Computed values

Ca2CdSb2 in Pnma, (001) surface, 8.7 Å film; AM05 (remark: doubtful: it includes the strain energy of another functional's geometry); γ<sub>surf</sub>: 0.58 J m⁻²
(110)-oriented PtIrW<sub>2</sub> surface in P4/mmm, tetragonal, d<sub>slab</sub> = 9.6 Å; r2SCAN meta-GGA; average distance from each atom to its closest neighbor: 2.677 angstrom; slab thickness between the outermost nuclei: 7.617 angstrom; shortest interatomic distance d<sub>min</sub>: 2.634 angstrom
Na<sub>2</sub>H<sub>4</sub>NiSe<sub>2</sub>O<sub>10</sub> in P-1, triclinic, point defect Te<sub>Se</sub>, 1/4 substitution; TM (remark: doubtful: it includes the strain energy of another functional's geometry); substitution energy E<sub>sub</sub>: -0.36 eV
(100)-oriented Cu<sub>2</sub>AgMg surface in I-4m2, tetragonal, d<sub>slab</sub> = 3.8 Å; HSE06 hybrid DFT; electronic density of states near the Fermi level (within about 0.2 eV): 0.338 states/eV per atom
RhKSeS in C2/m, monoclinic; DFT (PBEsol); harmonic average of the effective mass of holes over crystal directions: 1.275 m₀; shear modulus (VRH average): 33.13 GPa; E<sub>Hill</sub>: 84.71 GPa; maximum zone-centre vibrational frequency of the computational cell: 309.1 cm⁻¹; excess enthalpy over a mechanical mixture of P-3m1 KRhSe<sub>2</sub> and P-3m1 KRhS<sub>2</sub>: 11.06 meV atom⁻¹; polycrystalline Poisson's ratio ν (Hill average): 0.278
clinopyroxene CoSrGe<sub>2</sub>O<sub>6</sub>; DFT (PBEsol); incompressibility: 108 GPa
CrMo<sub>3</sub>Hf<sub>2</sub> in R-3m, rhombohedral, point defect v<sub>Mo</sub><sup>0</sup>, 24 atoms per supercell; r2SCAN meta-GGA; electronic density of states near the Fermi level (within about 0.4 eV): 0.813 states/eV per atom
AlY<sub>3</sub>Se<sub>2</sub>, (001) film, ~13 Å thick, indexed on the ordered crystal's axes, outermost Y replaced by La; HSE12s (remark: doubtful); work function φ: 2.37 eV
V<sub>2</sub>Mg<sub>3</sub>O<sub>8</sub> in R-3m, rhombohedral, point defect Ti<sub>V</sub>, 1/4 substitution; r2SCAN meta-GGA; substitution energy E<sub>sub</sub>: 1.05 eV
(100)-oriented PdV<sub>4</sub> surface in Fmmm, orthorhombic, d<sub>slab</sub> = 6.1 Å; r2SCAN meta-GGA (remark: doubtful); computed electronic band gap: 0.00 eV
Ga<sub>2</sub>Y<sub>4</sub>O in I4/mmm, tetragonal, point defect Y<sub>Ga</sub><sup>0</sup>, 35 atoms per supercell, pure elements as reference; DFT-LDA (remark: doubtful: it includes the strain energy of another functional's geometry); E<sub>form</sub>: 2.83 eV
TaInO<sub>4</sub> in Pnc2, orthorhombic, point defect O<sub>i</sub><sup>0</sup>, 24 atoms per supercell; r2SCAN meta-GGA; maximum change in position of a host atom: 0.594 angstrom